First-principles data

With DFT-PBEsol, we obtain for polar orthorhombic (Pca21) HfO2 with Mg on 6.25% of the cation sites and compensating vacancies on 3.12% of the O sites (uniform switching through the tetragonal structure, (111) film, ε_biax = -2%, one quasirandom Hf30Mg2O62 cell) (remark: not checked against measurements; the tetragonal structure is distorted) a ΔEsw (switching barrier) of 37.3 meV per formula unit, an energy difference between the reversed and initial states at fixed dopant positions of 11.9 meV per formula unit and a switched charge density along c divided by two (Ps) of 48.5 μC/cm2. Calculations on polar orthorhombic (Pca21) ZrO2 with Ce on 6.25% of the cation sites ((111) thin film, in-plane biaxial strain +1%, one Zr30Ce2O64 quasirandom supercell, homogeneous ferroelectric switching along the Pbcm path in which O²⁻ penetrates the cation planes) with HSE06 on r2SCAN+rVV10 geometries (remark: not checked against measurements) yield a ΔEsw (switching barrier) of 171.1 meV per formula unit.